Q: What does WC give for orthorhombic InSb (indium antimonide) (space group Pmmn) (-3% uniaxial strain along [010]) (remark: doubtful)?
A: The mean Fermi velocity is 10.72 10⁵ m/s.

Task: estimate the HSE06@PBE result for MgBr2 (space group R-3m) (on the lattice of MgCl2).
Answer: theoretical smallest direct gap 6.024 eV
Experimentally, unstrained MgBr2 (P-3m1) has a band gap of 8.2 eV.

Task: estimate the DFT (LDA) result for trigonal Cd2HgF6 (space group P-3m1).
Answer: elastic constant C33 170.4 GPa, elastic constant C44 42.26 GPa, Poisson's ratio (Hill average) 0.384, longitudinal speed of sound in a polycrystal 4.770 km/s, transverse speed of sound in a polycrystal 2.069 km/s and elastic Debye temperature 297.3 K

Q: What does DFT (PBEsol) give for hexagonal LaIr3GeSi (space group P6/mmm)?
A: The formation energy is -0.82 eV/atom.

Q: What does rVV10 give for cubic TaMo3C4 (space group Pm-3m)?
A: The Poisson's ratio (Hill average) is 0.277, the longitudinal speed of sound in a polycrystal is 7.336 km/s, the transverse speed of sound in a polycrystal is 4.077 km/s and the elastic Debye temperature is 611.0 K.

Task: estimate the PET-OMat-S (machine-learned potential) result for tetragonal MgCo4O5 (space group I-4m2).
Answer: elastic constant C44 61.08 GPa

Q: What does DFT (PBEsol) give for hexagonal Cs3CuO (space group P63/mmc) (-1% uniaxial strain along [1-100])?
A: The lattice constant a is 7.728 Å, the lattice constant c is 6.989 Å, the density is 4.369 g/cm³, the mean distance to the nearest neighbour is 2.981 Å, the shortest distance from Cu to its first shell of neighbours is 3.865 Å and the longest distance from Cu to its first shell of neighbours is 4.207 Å.

Q: What does hybrid DFT (HSE06) give for a sheet of CaCdCl4?
A: The electron affinity is 3.28 eV.